First-principles data

The As–Mg complex (As_{N}–Mg_{Ga}) in wurtzite GaN in P63mc (most favourable atomic arrangement for each defect charge) was studied in DFT-HSE06 (remark: not checked against measurements), where its defect relaxation volume for q = 0 equals 18.5 Å³, its rate of change of formation energy with (001) in-plane biaxial tensile strain at charge 0 equals -476 meV/% and its strain derivative of the defect formation energy under uniaxial tension along [100], charge state 0 equals -162 meV/%.
Randomly distributed Si vacancies in TiSi in Pnma (defect site fraction 12.0/100 overall, 24% on Si sites, FM initial guess, static ions, mean over x, y and z) was studied in r²SCAN + Kubo-Greenwood on PBEsol geometries (remark: may be somewhat high, as the method gives the perfect crystal a resistivity too; the host has few or slow carriers, so it may be off severalfold; some moments ended antiparallel, which may not be the lowest order; the lattice partly rebuilt itself on relaxing; a cell changed shape, which a film might not allow; not fully relaxed; this functional tends to overestimate metals' moments; relaxed without spin), where its single-spin-channel residual resistivity ρ0 (spin parallel to the initial magnetisation) equals 380 micro-ohm cm and its residual electrical resistivity of the down-spin subband alone (initial moments taken as spin up) equals 400 micro-ohm cm.
Within r²SCAN on HSE06 geometries, a substitutional Pd atom in C in Fd-3m (charge -1, spin 3/2, about Td symmetry, nucleus: Pd with 12 C at 1.87 to 2.58 Å, part of the defect and with the most spin) (remark: transition-metal guests' couplings missed their lab check; the orbital term is left out, and may be large) is found to have a dipolar ¹⁰⁵Pd hyperfine coupling constant T (A∥ = A_iso + 2T) of 0.00 MHz.
Within RPBE at r²SCAN's lattice, the Ga–O complex (Ga_{As}–O_{As}) in zinc-blende GaAs (charge -1, Cs symmetry, local vibrational mode: the highest of 2 found about its light atoms) is found to have a harmonic vibrational frequency (64-site supercell, single k-point) of 375 cm-1.